Computed values

DFT-HSE06 gives Cr1 Mo1 O8 Sm2 (space group I$\bar{4}$m2) (uniaxial [001] strain of +4.5%, laterally clamped) (remark: doubtful: the run may have ended in a false, metastable or unconverged electronic or spin state) a calculated band gap of 0.00 eV.